First-principles data

Al1 C4 Cu1 N4 (space group P-43m, cubic) | PBEsol (remark: doubtful) | hole mass (harmonic mean over directions) 4.379 m_e
CaMgPH (space group R-3m), +2% biaxial strain in the (0001) plane, other dimensions held | HLE17 | hole mass (harmonic mean over directions) 0.676 m_e
Br3 Cd3 Sb1 (space group Pm, monoclinic) | BLYP | hole mass (harmonic mean over directions) 0.152 m_e | shear modulus (Hill average) 5.16 GPa | Young's modulus (Hill average) 13.61 GPa | Poisson's ratio (Hill average) 0.318 | longitudinal speed of sound in a polycrystal 2.214 km/s
BeO (space group P42/mnm), -1% uniaxial strain along [100] | GLLB-SC | hole mass (harmonic mean over directions) 1.340 m_e